DFT results

Ga2CoGd (Cmmm) was studied in r²SCAN, where its gadolinium electric field gradient (V_zz) equals 8.21 ×10²¹ V/m², its gadolinium electric field gradient (EFG) asymmetry parameter equals 0.20, its Gd quadrupolar coupling magnitude equals 252 MHz, its highest pure quadrupole resonance frequency of gadolinium equals 127 MHz, its cobalt electric field gradient (V_zz) equals -5.26 ×10²¹ V/m² and its cobalt electric field gradient (EFG) asymmetry parameter equals 0.31.